Simulation summary

| Formula | Space group | System | Theory | Lowest Γ-point phonon frequency excluding acoustic modes (imaginary reported as negative) [cm-1] |
|---|---|---|---|---|
| Mg2STe | P3m1 | +0.75% biaxial strain in the (0001) plane | CAM-B3LYP | 73.69 |